Compound	Space group	System	Method	Remark	Highest-frequency Γ mode without LO–TO splitting [cm⁻¹]
HfTiC2	Pmmn	-	PET-MAD-S 1.6 (machine-learned potential)	without LO-TO splitting	675
BaSrW2O8	I-4	-	LDA	without LO-TO splitting	935
WC	Fm-3m	-1.5% biaxial strain in the (110) plane	r2SCAN+D3(BJ)-ATM+SOC	without LO-TO splitting	455
Ge3 Si1	R3m, No. 160	(11$\bar{2}$0)-plane biaxial strain: +1.2%	PBEsol	without LO-TO splitting	389